Computed values

Crystal  Theory  Remark  Electron barrier [eV]  Hole barrier [eV]
P3̄1c Ti₆O(101̄0)/Pm3̄m LaAlO₃(110)  r2SCAN+rVV10 with HSE06 band edges  this method failed a lab check: a barrier's change between two metals on one substrate  0.333  4.54
Cmcm Fe₃Al₂Si₄(010)/Fm3̄m RbCl(100)  r2SCAN+rVV10 with HSE06 band edges  this method failed a lab check: a barrier's change between two metals on one substrate  1.04  5.26
Pm3̄m Pd₃Sn(100)/Pnma BaH₂(100)  r2SCAN+rVV10 with HSE06 band edges  this method failed a lab check: a barrier's change between two metals on one substrate  1.68  2.21
W/SiGe(110) contact  r2SCAN with HSE06 band edges  this method failed a lab check: a barrier's change between two contacts on one III–V crystal; this method failed a lab check: a barrier's change between two nitrides or other such compounds on Si or Ge  0.410  0.624